Computed values

Sc2Ge0.5Si1.5O7 (C2/m, No. 12), random substitutional alloy | r2SCAN | formation energy per atom -3.3 eV atom⁻¹
AuAgS4(0 1 0) surface (P2/c, No. 13), Ag-terminated, with 2 S beneath, from the bulk band edges | r2SCAN | valence band maximum below the vacuum level 4.9 eV